Calculations on NH-covered Ir(100) (periodic surface cell of 1.19 square nanometres) with optB88-vdW//rev-vdW-DF2 yield an E$_{f}$ per adsorbate at 13.4 nm⁻² (average, referenced to NH$_{3}$(g) and H$_{2}$(g)) of 0.44 eV.